DFT results

ZnPt6Mo (space group P4/mmm, tetragonal)
functional: r²SCAN
Zn NQCC (absolute value): 0.370 MHz
highest zero-field quadrupole resonance frequency of the Zn nuclei: 0.111 MHz

T2-phase Nb5GeB2
functional: r²SCAN
B NQCC (absolute value): 0.644 MHz
highest zero-field quadrupole resonance frequency of the B nuclei: 0.324 MHz

NaScSnCl6 (space group P-31c)
functional: r2SCAN+rVV10
Sc NQCC (absolute value): 0.088 MHz
highest zero-field quadrupole resonance frequency of the Sc nuclei: 0.019 MHz
zz component of the Sn electric-field-gradient tensor in its principal axis system: 0.47 ×10²¹ V/m²
tin electric field gradient (EFG) asymmetry parameter: 0.00
zz component of the Cl electric-field-gradient tensor in its principal axis system: 8.05 ×10²¹ V/m²
chlorine electric field gradient (EFG) asymmetry parameter: 0.60

Ti2KBr7 (space group P2_1/m, monoclinic)
functional: r2SCAN+U+rVV10
Ti NQCC (absolute value): 36.8 MHz
highest zero-field quadrupole resonance frequency of the Ti nuclei: 7.89 MHz

ZnAg6Mg (space group P4/mmm, tetragonal)
functional: r²SCAN
Zn NQCC (absolute value): 0.371 MHz
highest zero-field quadrupole resonance frequency of the Zn nuclei: 0.111 MHz

Zn2MgSr (space group Pnma, orthorhombic)
functional: r²SCAN
Mg NQCC (absolute value): 4.63 MHz
highest zero-field quadrupole resonance frequency of the Mg nuclei: 1.30 MHz

V2KAsO8 (space group C2/m, monoclinic)
functional: r²SCAN
V NQCC (absolute value): 2.72 MHz
highest zero-field quadrupole resonance frequency of the V nuclei: 0.554 MHz
zz component of the As electric-field-gradient tensor in its principal axis system: -1.78 ×10²¹ V/m²
arsenic electric field gradient (EFG) asymmetry parameter: 0.94
As NQCC (absolute value): 13.4 MHz
highest zero-field quadrupole resonance frequency of the As nuclei: 7.62 MHz

AlNi4La2Si3 (space group P-4m2, tetragonal)
functional: r²SCAN
Al NQCC (absolute value): 5.84 MHz
highest zero-field quadrupole resonance frequency of the Al nuclei: 1.75 MHz

NiNb2Se6 (space group C2/m, monoclinic)
functional: r2SCAN+rVV10
Nb NQCC (absolute value): 27.7 MHz
highest zero-field quadrupole resonance frequency of the Nb nuclei: 4.41 MHz

IrZrSr2O6 (space group P2_1/c, monoclinic)
functional: r²SCAN
Zr NQCC (absolute value): 2.25 MHz
highest zero-field quadrupole resonance frequency of the Zr nuclei: 0.629 MHz

La7Bi2SbN2 (space group I4/mmm)
functional: r2SCAN+rVV10
Sb NQCC (absolute value): 12.7 MHz
highest zero-field quadrupole resonance frequency of the Sb nuclei: 3.80 MHz
zz component of the N electric-field-gradient tensor in its principal axis system: 0.14 ×10²¹ V/m²
nitrogen electric field gradient (EFG) asymmetry parameter: 0.00
N NQCC (absolute value): 0.069 MHz
highest zero-field quadrupole resonance frequency of the N nuclei: 0.052 MHz

Nb4AlSb2 (space group I4/mcm)
functional: r²SCAN
Al NQCC (absolute value): 3.19 MHz
highest zero-field quadrupole resonance frequency of the Al nuclei: 0.956 MHz
zz component of the Sb electric-field-gradient tensor in its principal axis system: 6.88 ×10²¹ V/m²
antimony electric field gradient (EFG) asymmetry parameter: 0.46
Sb NQCC (absolute value): 90.4 MHz
highest zero-field quadrupole resonance frequency of the Sb nuclei: 26.1 MHz